Simulation summary

crystal & symmetry & theory & electronic density of states at the Fermi level N(E$_F$) [per eV per atom] \\
\hline
orthorhombic ordered AgTe$_{0.5}$Se$_{0.25}$S$_{1.25}$ & Amm2, no. 38 & r²SCAN+rVV10 & 0.23 \\
monoclinic Pa$_2$Pu$_3$ZrN$_6$ & C2/m, no. 12 & DFT-r2SCAN & 0.32 \\
triclinic ordered Ga$_{0.6}$Al$_{0.4}$ & P$\bar{1}$, no. 2 & DFT-r2SCAN & 0.36 \\
tetragonal Pt$_2$AgZn$_3$ & P4/mmm, no. 123 & DFT-r2SCAN & 0.23 \\
Rh2IrZn & P4/mmm & DFT-r2SCAN & 0.89 \\
SrCaCuGe3 & Fmmm & DFT-r2SCAN & 0.14 \\
tetragonal Mg$_2$AgAu & P4/mmm, no. 123 & DFT-r2SCAN & 0.27 \\
orthorhombic Ti$_6$RuZn$_5$ & Cmmm, no. 65 & DFT-r2SCAN & 0.21 \\
MoCrB & Pmma & DFT-r2SCAN & 0.44 \\
monoclinic Ca$_5$Zn$_2$Bi$_5$ & C2/m, no. 12 & r²SCAN+rVV10 & 0.35 \\
tetragonal CaMgPdGe$_2$ & I$\bar{4}$m2, no. 119 & DFT-r2SCAN & 0.27 \\
rock salt LaP & - & r²SCAN+rVV10 & 0.016 \\
monoclinic Sc$_3$O$_2$Se$_2$ & C2/m, no. 12 & DFT-r2SCAN & 0.49 \\
orthorhombic CaSc$_2$Cu$_4$Si$_4$ & Immm, no. 71 & DFT-r2SCAN & 0.28 \\
orthorhombic Ti$_8$MnGe$_2$ & Immm, no. 71 & DFT-r2SCAN & 0.65 \\
tetragonal Th$_3$Al$_2$C$_2$ & I4/mmm, no. 139 & DFT-r2SCAN & 0.30 \\
monoclinic Ba$_6$CuAg$_2$ & P2$_1$/c, no. 14 & DFT-r2SCAN & 0.73 \\
CuP2 & Pna21 & DFT-r2SCAN & 0.34 \\
trigonal CrTeSe & P3m1, no. 156 & r²SCAN+rVV10 & 0.43 \\
orthorhombic Ta$_3$Nb$_2$B$_6$ & Cmmm, no. 65 & DFT-r2SCAN & 0.25 \\
monoclinic RhZnAl$_3$ & P2$_1$/c, no. 14 & DFT-r2SCAN & 0.022 \\
orthorhombic Sr$_3$Rh$_2$Ge$_7$ & Cmmm, no. 65 & DFT-r2SCAN & 0.46 \\
rhombohedral Ti$_4$VS$_8$ & R$\bar{3}$m, no. 166 & DFT-r2SCAN & 0.35 \\
tetragonal LaMgB$_{12}$ & P4/mmm, no. 123 & DFT-r2SCAN & 0.079 \\